Simulation summary

RbTiSbO4 [#11] by r2SCAN -> me*[010] 1.3 m₀, me* (9° from [100]) 2.2 m₀, electron mass 9° off the ab-plane normal 3.3 m₀
Cu3AsSeS3 [#8] by r2SCAN -> bulk modulus K 78 GPa
Ag3IF2 [#12] by r2SCAN -> mh* (∥ b) 2.1 m₀, hole effective mass at 6° from the normal to the bc plane 3.3 m₀, hole effective mass at 6° from the c axis 17 m₀
CaLaPt10 [Pmmm] by r2SCAN -> La NQCC (absolute value) 69.8 MHz, highest ν_NQR(La) 14.9 MHz
BaSrFe2O6 [#123] by r2SCAN+U -> magnetization 0.78 T, degree of spin polarisation at the Fermi energy 77 %
Rb4Bi2O5 [#8] by r2SCAN shifted to the HSE06 gap -> direct absorption onset at α = 1 μm⁻¹ 4.12 eV, calculated energy difference ΔE (absorption onset minus band gap) 0.11 eV, direct absorption onset at α = 10 μm⁻¹ 4.26 eV, α_dir(589 nm) 0.00 per μm, ideal solar conversion efficiency of a 0.5 micron thick PV cell without phonon-assisted absorption 0.0 %
TaCoNiZn [#216] by r2SCAN -> wavelength of the reflectance dip 500 nm, reflectance at the local minimum of the reflection spectrum 42 %
MgTiAu6 [C2/m] by HSE06 -> maximum magnitude of the atomic-sphere moment μ(Ti) 0.86 Bohr magnetons
TiNbPt14 [#123] by r2SCAN -> real part of the dielectric function at 633 nm -16, imaginary part of the dielectric function at 633 nm 38
Hf9TiIn2 [P4/mmm] by r2SCAN -> DOS at EF with SOC 0.91 per eV per atom
BaCaSe2 [#194] by r2SCAN+rVV10 -> Ca NQCC (absolute value) 0.427 MHz, highest ν_NQR(Ca) 0.092 MHz, Se-site Vzz -0.93 ×10²¹ V/m², asymmetry parameter η of the Se EFG tensor 0.00
C13H16N2O4 [#4] by r2SCAN+rVV10 -> mean C Bader volume 8.1 Å^3, mean H Bader volume 5.5 Å^3, mean O Bader volume 17.0 Å^3, mean N Bader volume 11.5 Å^3
Y5HgSe4 [#87] by r2SCAN+rVV10 -> cell volume per atom 24.6 Å^3/atom
AsOCl [#14] by r2SCAN+rVV10 -> shortest As–O distance 1.78 Å, shortest As–Cl distance 2.25 Å
La2Rh3AgGe4 [#115] by r2SCAN -> cell volume per atom 19.2 Å^3/atom
Cu3Au2Ga [Cmmm] by r2SCAN -> per-atom electron population of the occupied Ga(4p) states 2.7, normalized first moment of the occupied Ga 4p projected density of states about EF -4.19 eV